First-principles data

compound	case	method	remark	result
α-cristobalite SiO2(101) with 4.9 single silanols per nm²	band of the symmetric B-O stretch of OH bonded to B (mixed with the Si-O stretch of O bonded to B and Si; motion of the slab's own bonds; one mode per cell) at the reacting site before the step B-O-H* + HfCl4 → B-O-HfCl3* + HCl (earlier: BCl3 binds at O-H and loses Cl as HCl, then H2O replaces the grafted group's Cl with OH, releasing HCl (twice)), 1.6 nm² cell	DFT-PBEsol	-	mean length of the bonds involved in the stretch 1.378 angstrom
hydroxylated monoclinic HfO2(001), with 7.6 bridging OH per nm²	band of the antisymmetric Hf-O stretch of OH bonded to two Hf (one mode per cell) at the reacting site after the step O-H* + O-MoO2Cl* → (O)2MoO2* + HCl (earlier: MoO2Cl2 binds at O-H and loses Cl as HCl), 1.1 nm² cell	DFT-PBEsol	the product may have lower forms	mean length of the bonds involved in the stretch 2.037 angstrom
amorphous InGaZnO$_{4}$ slab bearing 6.9 OH per square nanometer of surface	band of the Si-H stretch of SiH3 bonded to O (the highest in wavenumber of 3 such; one mode per cell) at the reacting site before the step O-H* + O-SiH3* → (O)2SiH2* + H2 (earlier: SiH3(NiPr2) binds at O-H and loses NiPr2 as HNiPr2), slab model with a cell area of 1.2 nm²	rev-vdW-DF2	one small patch, and a learned potential made the glass	mean length of the bonds involved in the stretch 1.491 angstrom
(10-10) face of beta-Si$_{3}$N$_{4}$ carrying 4.5 NH$_{2}$ sites and 4.5 NH sites per nm²	band of the antisymmetric C-H stretch of CH3 bonded to N (the highest in wavenumber of 3 such; 5 modes per cell) at the reacting site after the step N-H* + Hf(NMe2)4 → N-Hf(NMe2)3* + HNMe2, slab model with a cell area of 1.3 nm²	DFT-PBEsol	the product may have lower forms	mean length of the bonds involved in the stretch 1.106 angstrom
bare Co(0001)	band of the Mo-Cl stretch of Cl bonded to Mo (one mode per cell) at the reacting site after the step MoO2Cl2 → MoO2Cl* + Cl*, 0.8 nm² cell	r2SCAN+rVV10	the product may have lower forms	mean length of the bonds involved in the stretch 2.272 angstrom; Cartesian IFC between the bonded atoms in the bond direction 13.5 eV/Å²
bare Ru(0001)	band of the antisymmetric C-H stretch of CH3 bonded to O (2 modes per cell) at the reacting site before the step OMe* → O* + CH3* (earlier: OMe is adsorbed alone), 1.0 nm² cell	DFT-PBEsol	-	mean length of the bonds involved in the stretch 1.103 angstrom
clean Mo(110)	band of the Si-H stretch of SiH bonded to three Mo (one mode per cell) at the reacting site before the step SiH3* → SiH2* + H* (earlier: SiH4 dissociates at its bond to H), slab model with a cell area of 1.1 nm²	rev-vdW-DF2	-	mean length of the bonds involved in the stretch 1.497 angstrom
clean W(110)	band of the Mo-F stretch of F bonded to Mo (one mode per cell) at the reacting site after the step MoF6 → MoF5* + F*, slab model with a cell area of 1.1 nm²	rev-vdW-DF2	the product may have lower forms	mean length of the bonds involved in the stretch 1.913 angstrom
clean Cu(100)	band of the Mo-O stretch of O bonded to two Cu and Mo (one mode per cell) at the reacting site after the step MoO2Cl2 → MoO2Cl* + Cl*, slab model with a cell area of 1.0 nm²	DFT-PBEsol	the product may have lower forms	mean length of the bonds involved in the stretch 1.789 angstrom
bare anatase (101) face of TiO$_{2}$	band of the Ti-O stretch of O bonded to Hf and two Ti (mixed with the symmetric Hf-O stretch of O bonded to Hf and two Ti; one mode per cell) at the reacting site after the step HfCl4 → HfCl3* + Cl*, slab model with a cell area of 1.2 nm²	rev-vdW-DF2	the product may have lower forms	mean length of the bonds involved in the stretch 1.907 angstrom
hydroxylated α-Al2O3(0001), with 15.3 bridging OH per nm²	band of the antisymmetric C-H stretch of CH2 bonded to two C (mixed with the antisymmetric C-H stretch of CH2 bonded to C and Si; antisymmetric C-H stretch of CH3 bonded to C; one mode per cell) at the reacting site after the step O-H* + Si(nPr)Cl3 → O-Si(nPr)Cl2* + HCl, 1.4 nm² cell	rev-vdW-DF2	the product may have lower forms	mean length of the bonds involved in the stretch 1.102 angstrom
clean Ir(111)	band of the antisymmetric C-H stretch of CH3 bonded to Ir (2 modes per cell) at the reacting site after the step GaMe3 → GaMe2* + Me*, slab model with a cell area of 1.0 nm²	rev-vdW-DF2	the product may have lower forms	mean length of the bonds involved in the stretch 1.101 angstrom